Calculated properties

sX-LDA predicts that tetragonal Ti4IrAl5 (P4/mmm, No. 123) has a calculated bandgap energy of 0.00 eV.